DFT results

At the r²SCAN level, cubic Co₂₃Hf₆ in Fm-3m shows a volume of 12.8 Å³ per atom. At the r²SCAN level, tetragonal Bi₂KO₆Rb in P4/mmm shows a formation energy of -1.20 eV per atom.